{"compound": "hexagonal CaHgO2(11-20) surface", "space_group": "P63/mmc", "system": "7.1 Å thick layer", "method": "SOGGA", "ionization energy [eV]": 4.7}
{"compound": "stannite Cu2CdSiTe4", "space_group": "I-42m", "system": "(100) surface, 9.1 Å film", "method": "DFT (LDA)", "remark": "doubtful: the cells may differ in a second way, such as a distortion that only some of them made, so their differences needn't come from the stated change", "ionization energy [eV]": 5.1}
{"compound": "monoclinic Ti2GeO6(010) surface", "space_group": "C2/c", "system": "12.3 Å thick layer", "method": "DFT-PBEsol", "ionization energy [eV]": 6.5}
{"compound": "tetragonal thallium gallium diselenide(100) surface", "space_group": "I4/mcm", "system": "4.0 Å thick layer", "method": "DFT (r2SCAN)", "ionization energy [eV]": 5.8}